* polar orthorhombic (Pca21) ZrO2 with Ca on 3.12% of the cation sites and Mo on 3.12% of the cation sites, stress-free, one quasi-random Zr30CaMoO64 cell, single domain, axis 1 the long one and 3 along the polarization as counted from fluorite: r2SCAN+rVV10 (remark: not checked against measurements) piezoelectric constant e33 -1.86 C/m², piezoelectric constant e31 -2.35 C/m², piezoelectric constant e32 -2.15 C/m², piezoelectric constant e15 -0.32 C/m², piezoelectric constant e24 0.77 C/m²
* aqueous species In(C7H5O3)(OH)(H2O)4⁺, octahedral, singlet, ligand bound by 1 carboxyl O, protonated at phenolic O; ligand, in any protonation state: salicylate: B3LYP-D4/C-PCM with 12 explicit outer waters mean bond length from In to the ligand's carboxyl O 2.198 Å, mean bond length from In to hydroxide 2.092 Å, mean bond length from In to water 2.217 Å, number of hydrogen bonds donated to the outer waters 7, number of hydrogen bonds accepted from the outer waters 4
* monoclinic HfO2(001) sandwiched between TaN(001) electrodes, Ta atom (bonded to 5 N at 2.06 to 2.55 Å and 1 Hf at 3.30 Å; in the electrode's outer plane) in a stack: r2SCAN (remark: one small model of the interface; the stack has a lower, rebuilt form) Bader charge of Ta (ground state) 1.51 e
* amorphous SiO2 with 4.1×10¹⁴ OH/cm², iodoethane adsorbed, supercell area of 1.45 nm²: transition-state theory on optB88-vdW//r2SCAN+rVV10 (remark: not checked against measurements; one patch of a glass that a learned potential made; the slab has a lower form) Arrhenius activation energy of molecular desorption (250 °C) 0.82 eV, log10 of the rate constant of molecular desorption in s⁻¹ (150 °C) 6.5, log10 of the rate constant of molecular desorption in s⁻¹ (250 °C) 8.4, log10 of the rate constant of molecular desorption in s⁻¹ (350 °C) 9.6, log10 of the rate constant of molecular desorption in s⁻¹ (450 °C) 10.5
* polar o-ZrO2 with 3.12% of the cations replaced by Sr and 1.56% of the O sites left vacant as compensation, (111) film, biaxial strain ε = -1%, one quasi-random cation arrangement in a Zr31SrO63 cell: LDA (remark: not checked against measurements) mean static permittivity (at fixed strain) 24.2, static permittivity normal to the film (at fixed strain) 25.1, mean optical permittivity 5.43, static permittivity along the long axis a (at fixed strain) 20.8, static permittivity along b (at fixed strain) 25.3, static permittivity along the polar axis c (at fixed strain) 26.6
* interstitial H near the interface of SiO2 on Si0.5Ge0.5(001) strained to Si, 1.8 Å into the amorphous SiO2 from interface 1, bonded to 1 Si at charge +1, bonded to 1 Si at charge -1: TASK (remark: one site in one model; shallow levels aren't counted) stable charge with the Fermi level at the VBM of Si0.5Ge0.5 0.00 e, stable charge with the Fermi level at the CBM of Si0.5Ge0.5 -1 e
* Ti segregated at the Σ3 (111)[1-10] symmetric tilt grain boundary in fcc Rh, areal solute density 1/0.75 nm⁻²: RPBE (remark: the same calculation in r2SCAN missed its lab check) segregation energy from a substitutional site in bulk Rh (negative if bound) (most stable site) -0.08 eV
* amorphous Al2O3 with 7.2×10¹⁴ OH/cm², reaction [C3H7O]* + Mo(CO)6 → [C3H7O]Mo(CO)5* + CO at a full inhibitor layer of isopropanol (bound by iPrOH + OH* → C3H7O* + H2O; 3.6 per nm²), less one molecule per cell,, A = 1.11 nm², P = 10 Pa: transition-state theory on HSE06-D3(BJ)//r2SCAN+rVV10 (remark: not checked against measurements; one patch of a glass that a learned potential made; the slab has a lower form; with estimated vibrations) Arrhenius activation energy of the reaction from the adsorbed state (250 °C) 1.38 eV, log10 of the rate constant of the reaction from the adsorbed state in s⁻¹ (250 °C) -0.9, log10 of the reverse rate constant in s⁻¹ (250 °C) 8.9, log10 of the reaction probability per collision (250 °C) -11.8
* freestanding (100)-oriented tetragonal ZrO2 (P42/nmc) thin film with a thickness of 8 cation layers, planes indexed using lattice constants 3.6, 3.6, 5.2 Å, after adsorption of 2 H2O on each face of the 37 Å² cell: r2SCAN+rVV10 (remark: not checked against measurements) mean cation Bader charge in cation layer 1 (counted from the surface, mean of both faces) 2.66 e, mean cation Bader charge in cation layer 2 (counted from the surface, mean of both faces) 2.69 e, mean cation Bader charge in cation layer 3 (counted from the surface, mean of both faces) 2.68 e, mean cation Bader charge in cation layer 4 (counted from the surface, mean of both faces) 2.69 e
* InGaZnO4 (amorphous, low density, 5.53 g/cm³), O atom (neighbours Ga at 1.85 Å (which has 4 O), Zn at 1.87 Å (3 O), Zn at 1.97 Å (4 O)), non-defective cell, melt-quench realization 3, spectrum broadened by 1 eV, photon energies calibrated using the experimental ZnO peak: r2SCAN with a full core hole (remark: such values missed their lab check; a learned potential made the glass) onset of the O K-edge absorption (where the cross-section reaches 0.25 Mb) 532.16 eV, centroid of the O K-edge absorption (over 528 to 548 eV) 538.66 eV, peak energy of the O K-edge absorption (1st of 3 peaks) 534.5 eV, peak energy of the O K-edge absorption (2nd of 3 peaks) 538.3 eV, peak energy of the O K-edge absorption (3rd of 3 peaks) 542.7 eV
* tetragonal BaNi2P4, after r2SCAN structural relaxation: r2SCAN mean Fermi velocity 5.18 ×10⁵ m/s
* Sn on Ga's site with added H near the interface of amorphous Al2O3 on amorphous InGaZnO4, 0.6 Å into the amorphous InGaZnO4 from interface 1: r2SCAN (remark: one site in one model; one charge is only metastable; the glass itself may hold the carrier; includes a wider rearrangement of the stack; the same calculation in HSE06 missed its lab check) transition level above valence band of amorphous InGaZnO4 (+2/0) 1.76 eV
* amorphous In-Ga oxide (In:Ga = 1:5), Ga atom (bonded to 4 O; 3.71 Å from the defect) at an O vacancy holding one H (charge +1; as H on metal; the missing O was bonded to 1 In and 2 Ga; nearest metals Ga at 1.8 Å, In at 2.2 Å, Ga at 2.3 Å, Ga at 3.4 Å and Ga at 3.7 Å): HSE06 on r2SCAN geometries (remark: such values missed their lab check; a learned potential made the glass) quadrupole coupling C_Q of ⁷¹Ga 24.0 MHz
* oxygen vacancy (V_O) in amorphous gallium zinc oxide with Ga:Zn = 1:5, simulation cell of 150 atoms, sample ID 5: HISS (remark: a learned potential made the glass; not checked against measurements) long-range migration barrier from the deepest site (charge +2) 1.56 eV
* In-terminated InAs(001)/Al2O3 heterostructure, Al atom (bonded to 4 O at 1.71 to 1.85 Å; 4.4 Å into the amorphous Al2O3 from the interface) in a stack: r2SCAN ΔSCF on HSE06 geometries (remark: atoms' shifts narrowly missed their lab check; one small model of the interface; the frozen core made Al's shifts 12% off in test molecules) core-level Al 2p binding-energy shift (relative to the mean line inside the amorphous Al2O3) 0.39 eV
* polar o-Hf0.5Zr0.5O2 with 6.25% of the cations replaced by Sc and 1.56% of the O sites left vacant as compensation, coherent with the (111) plane of the polar phase at 0% biaxial strain, in its own most stable orientation, one SQS supercell (Hf15Zr15Sc2O63): r2SCAN+rVV10 (remark: not checked against measurements) shortest edge of the pseudocubic cell 5.046 Å, middle edge of the pseudocubic cell 5.074 Å, longest edge of the pseudocubic cell 5.238 Å
* additional F atom in a-W2N, in one cell, at the most stable site, with nearby atoms W 2.22, W 2.26, N 2.42, N 2.47, N 2.52, W 2.58 Å away: r2SCAN (remark: a most stable site has a host atom moved to another place, and a lower one may have been missed; a learned potential made the glass) vibrational frequency of F in the fixed host (lowest of three modes) 190 cm⁻¹, vibrational frequency of F in the fixed host (middle of three modes) 269 cm⁻¹, vibrational frequency of F in the fixed host (highest of three modes) 365 cm⁻¹
* Ruddlesden-Popper Sr2TiO4 with 2 Pb for Sr in 4 formula units, lowest arrangement found, stress-free, space group P-1: LDA (remark: not checked against measurements) calculated band gap 1.26 eV
* two-atom system of uncharged O and W in free space, lowest-energy spin-unrestricted solution found: scalar-relativistic r2SCAN expectation value of S² (0.5 Å apart) 0.00, expectation value of S² (0.6 Å apart) 0.00, expectation value of S² (0.7 Å apart) 0.00, expectation value of S² (0.8 Å apart) 2.00, expectation value of S² (0.9 Å apart) 2.00, expectation value of S² (1 Å apart) 1.00
* pristine Mo(110) surface, reaction W(CO)6 → W(CO)5* + CO* (dissociative adsorption), surface supercell of 1.12 nm²: r2SCAN+rVV10 zero-point correction to the activation barrier (from the adsorbed state) -0.02 eV, zero-point correction to the transition-state energy (relative to the separated reactants) -0.12 eV, zero-point correction to the adsorption energy before reaction -0.11 eV, zero-point correction to the reaction energy (from the separated reactants to the product) -0.11 eV
* aminated monoclinic HfO2(001) with 3.8 nm⁻² of bridging NH2 and 3.8 nm⁻² of bridging OH, etch step *Hf + *NH2 + HBr(g) → *Hf-Br + NH3(g) (HBr turning NH2 into NH3), cell area 1.06 nm²: r2SCAN+rVV10 (remark: not checked against measurements; no saddle was found; the surface is metastable, as it has a lower form) activation barrier (from the start of the path) 0.00 eV
* Al1 Ni2 Zr1 (Fm-3m, No. 225), after r2SCAN structural relaxation: LAK + Boltzmann transport with a constant mean free path (remark: the same calculation in r2SCAN missed its lab check; the lattice has imaginary phonons at 295 K in one or more functionals) ordinary weak-field Hall coefficient at 295 K (negative if electron-like) 0.030 ×10⁻¹⁰ m³/C
* 4H-polytype SiC(0001) otherwise covered by H, reaction SiH3* → SiH2* + H* (decomposition of an adsorbed fragment; the group's H moves to a surface Si atom that is two bonds from its site) at two neighbouring top atoms (Si-SiH3 and bare Si), surface supercell of 0.98 nm²: HSE06-D3(BJ)//r2SCAN+rVV10 (remark: not checked against measurements) reaction energy -0.18 eV
* reaction SiH2Cl2* → SiH2Cl* + Cl* on Si-terminated C54-TiSi2(111) precovered with 10.3 Cl per nm², A = 1.36 nm²: rev-vdW-DF2 (remark: this method missed its lab check on clean surfaces' barriers; the layer has a lower arrangement that the search missed; the surface itself rearranges; counts from the reactant's rearranged layer; may include a further rebuilding of the surface; only an estimate, as no saddle converged) energy of the transition state relative to the gas-phase reactant 2.74 eV
* gallium(III) nitride (GaN) (P63mc, No. 186), glide on (0001) with slip vector 1/3[1-100], glide set, biaxially compressed by 2% parallel to the slip plane: LDA on r2SCAN geometries (remark: not checked against measurements) unstable stacking fault energy (relaxed only along the normal) 2147 mJ/m², fault energy after the whole slip (relaxed only along the normal) 37.7 mJ/m²
* AlN(0001) with three NH2 and one NH3 per four surface Al atoms, reaction N-H* + MoCp2H2 → N-MoH(C5H5)2* + H2 (MoCp2H2 = bis(cyclopentadienyl)dihydridomolybdenum), A = 1.00 nm², P = 10 Pa: transition-state theory on optB88-vdW//r2SCAN+rVV10 (remark: r2SCAN+rVV10 missed its lab check on sticking probabilities; a higher saddle may lie on the way; an upper limit; other bonds change too; the polar slab has an unscreened field; with estimated vibrations) log10 of the net rate per site in s⁻¹, ignoring competing reactions (150 °C) -32.1, log10 of the net rate per site in s⁻¹, ignoring competing reactions (250 °C) -26.1, log10 of the net rate per site in s⁻¹, ignoring competing reactions (350 °C) -21.9, log10 of the net rate per site in s⁻¹, ignoring competing reactions (450 °C) -18.9
* titanium trialuminide (TiAl3) (I4/mmm, No. 139), interstitial B atom, additional low-energy B_i geometry, neighbors Al ×4 and Ti ×2, nearest perfect-crystal Ti site 1.91 Å away: RPBE on rescaled r2SCAN geometries (remark: not checked against measurements) relative energy (above r2SCAN's most stable site, which has B next to 5 Al and 1 Ti; without zero-point energy) -0.10 eV
* SiBr2 adsorbed on Si-terminated Mo3Si(110): detailed balance with unit sticking on rev-vdW-DF2 (remark: this method missed its lab check on binding energies; some starts fell apart, so it may be short-lived) log10 of the desorption rate constant in s⁻¹ (200 °C) -8.6, log10 of the desorption rate constant in s⁻¹ (300 °C) -4.1, log10 of the desorption rate constant in s⁻¹ (400 °C) -1.0
* nitrogen incorporated in place of oxygen in an amorphous In-Ga-O network (In-to-Ga ratio of 2 to 1), site-averaged, Fermi level at the conduction band minimum (n-type limit), ½N2 and ½O2 references: HSE06 (relaxed in HSE06) (remark: a learned potential made the glass; not checked against measurements, and a related check on crystals missed) formation energy (charge +1) 5.24 eV, formation energy (charge 0) 4.69 eV, formation energy (charge -1) 4.07 eV
* clean (100)-oriented TiN surface, C atom (in C9H24HfN3; bonded to 2 H, N and C; one of 3 alike) of the adsorbed product of the step Hf(NEtMe)4 → Hf(NEtMe)3* + NEtMe*, adsorbed at a surface density of 0.86 × 10¹⁴ per cm²: r2SCAN ΔSCF on r2SCAN+rVV10 geometries (remark: not checked against measurements; the product may have lower forms; the hole is probably overscreened in this small cell) core-level C 1s binding-energy shift (relative to C bonded to 2 H, N and C in gaseous Hf(NEtMe)4, after adding the adsorbate-free surface's work function) -1.38 eV, final-state (screening) part of the C 1s shift (relative to C bonded to 2 H, N and C in gaseous Hf(NEtMe)4, after adding the adsorbate-free surface's work function) -2.20 eV
* post-reactive complex for RhCl(CO)2 + AlI3 → RhI(CO)2 + AlClI2 (ligand exchange, gas phase), in the singlet electronic state: PBE0-D3(BJ)//ωB97X-D3(BJ) (remark: not checked against measurements) enthalpy at 298 K relative to the separated reactants -221.3 kJ/mol
* pristine Co(0001), reaction MoCp2H2 → C10H11Mo* + H* (by C-H scission; MoCp2H2 = bis(cyclopentadienyl)dihydridomolybdenum), A = 0.84 nm², P = 10 Pa: transition-state theory on optB88-vdW//r2SCAN+rVV10 (remark: r2SCAN+rVV10 missed its lab check on sticking probabilities; a higher saddle may lie on the way; assumes that the H is carried off; crowded by its periodic images; the adsorbed molecule has a nearly broken bond; with estimated vibrations) log10 of the net rate per site in s⁻¹, ignoring competing reactions (150 °C) 4.2, log10 of the net rate per site in s⁻¹, ignoring competing reactions (250 °C) 4.2, log10 of the net rate per site in s⁻¹, ignoring competing reactions (350 °C) 4.1, log10 of the net rate per site in s⁻¹, ignoring competing reactions (450 °C) 4.1